PBE gives Ga₃Al₃As₂PSb₃ (P31m, trigonal) (P31m-ordered, unlike-pair fraction 33%) a total energy with respect to the P31m configuration with 67% unlike-atom pairs of 2.138 meV per atom. PBE+D3 gives Na₂LiGa₃S₃Se₃ (P31c, trigonal) (remark: doubtful: it includes the strain energy of another functional's geometry) a total energy with respect to the P31m configuration with 67% unlike-atom pairs of -1.102 meV per atom.